Computed values

Q: What does GGA-PBEsol give for HgMg2S2Se (space group R3m) (remark: doubtful)?
A: The average high-frequency dielectric constant is 6.401 and the direction-averaged n(0) is 2.530.

Experimentally, unstrained ZnSiP2 (I-42d) has a density of 3.35 g/cm³ (298 K, pycnometry). Experimentally, unstrained ZnSiP2 (chalcopyrite, I-42d) has a = 5.4, c = 10.441 Å (298 K).
Q: What does r2SCAN meta-GGA give for chalcopyrite ZnSiP2 (+1.6% uniaxial deformation along [100])?
A: The lattice constant c is 10.40 Å, the density is 3.398 g/cm³, the mean nearest-neighbour distance is 2.284 Å, the minimum distance from Zn to its nearest neighbors is 2.368 Å, the largest Zn–ligand distance in the first coordination shell is 2.370 Å and the ⟨ε_⊥⟩ is -0.468 %.